With HSE06 + Boltzmann transport with a constant relaxation time, we obtain for 1T-CoTe2 (crystal structure from r2SCAN) (remark: the same calculation in r2SCAN missed its lab check on Hall coefficients for a constant mean free path; without dispersion, so weakly bound layers or chains may lie too far apart; so anisotropic that a polycrystal's value can lie far from the mean) an ordinary weak-field Hall coefficient at 295 K (negative if electron-like) (field along a) of 2.99 ×10⁻¹⁰ m³/C, an ordinary weak-field Hall coefficient at 295 K (negative if electron-like) (field along c) of 3.86 ×10⁻¹⁰ m³/C and an ordinary weak-field Hall coefficient at 295 K (negative if electron-like) (averaged over directions) of 3.28 ×10⁻¹⁰ m³/C.
With LAK + Boltzmann transport with a constant mean free path, we obtain for Hf2Ni2Sn (space group P4/mbm) (r2SCAN structure) (remark: the same calculation in r2SCAN missed its lab check; so anisotropic that a polycrystal's value can lie far from the mean) an ordinary weak-field Hall coefficient at 295 K (negative if electron-like) (field along a) of 0.657 ×10⁻¹⁰ m³/C, an ordinary weak-field Hall coefficient at 295 K (negative if electron-like) (field along c) of 13.4 ×10⁻¹⁰ m³/C and an ordinary weak-field Hall coefficient at 295 K (negative if electron-like) (averaged over directions) of 4.89 ×10⁻¹⁰ m³/C.